Simulation summary

Task: estimate the r2SCAN+U result for Li2Co(SO4)2 in P21/c.
Answer: elastic constant (C11) 111 GPa, elastic constant (C12) 44.9 GPa, elastic constant (C13) 32.4 GPa, elastic constant (C22) 93.6 GPa, elastic constant (C23) 30.8 GPa and elastic constant (C33) 79.1 GPa